First-principles data

crystal & case & method & remark & energy barrier to polarisation reversal, ΔEb [meV per formula unit] & total energy change on polarization reversal with the dopant configuration frozen [meV per formula unit] & Psp (half the switching charge along c) [μC cm⁻²] \\
\hline
polar o-phase (Pca21) HfO2 containing uncompensated O vacancies at a site concentration of 3.12% & Hf32O62 supercell of a (001) film at +2% biaxial strain, uniform switching path through Pbcm with oxygen crossing the cation planes & DFT-r2SCAN & not checked against measurements & 163.1 & 0.0 & 70.9 \\